With r2SCAN meta-GGA, we obtain for orthorhombic ScCu3O6 (Cmmm) an average DOS within approximately ±0.2 eV of the Fermi level of 0.653 states/eV per atom. Calculations on hexagonal Mo4InAlC2 (P-6m2) with DFT-LDA yield an average DOS within approximately ±0.2 eV of the Fermi level of 0.541 states/eV per atom. With PBEsol+SOC, we obtain for WFe2Ni (P4/mmm) (-0.8% biaxial strain in the (001) plane) an average DOS within approximately ±0.2 eV of the Fermi level of 0.829 states/eV per atom, a largest on-site spin moment of 1.013 μ_B and a maximum absolute m_orb over all atomic sites of 0.036 μ_B. Calculations on orthorhombic Au2Cu (Cmcm) (+1% (001) biaxial strain) with r2SCAN meta-GGA yield an average DOS within approximately ±0.2 eV of the Fermi level of 0.268 states/eV per atom, an elastic strain energy of 1.129 meV per atom and an average in-plane stress (tensile positive) of 1.199 GPa. Calculations on rhombohedral Au2AlFeO4 (R-3m) with PBEsol+SOC yield an average DOS within approximately ±0.2 eV of the Fermi level of 0.621 states/eV per atom, a largest on-site spin moment of 3.014 μ_B and a maximum absolute m_orb over all atomic sites of 0.060 μ_B. Calculations on trigonal Co3CuTi2 (P3m1) (pressurized to 4.5 GPa) with DFT (PBEsol) yield an average DOS within approximately ±0.2 eV of the Fermi level of 1.177 states/eV per atom and an electron spin polarization in an energy window around EF of -32.39 %. Calculations on tetragonal La2BiAs (P4/mmm) with DFT (PBEsol) yield an average DOS within approximately ±0.2 eV of the Fermi level of 0.116 states/eV per atom, a Hill-averaged shear modulus GH of 34.49 GPa, a modulus of elasticity (Hill average) of 87.01 GPa, a C11 of 104.5 GPa, a C12 of 60.92 GPa and a C13 of 16.55 GPa. With DFT-LDA, we obtain for monoclinic Mg2Ni2Si3 (C2/m) an average DOS within approximately ±0.2 eV of the Fermi level of 0.295 states/eV per atom.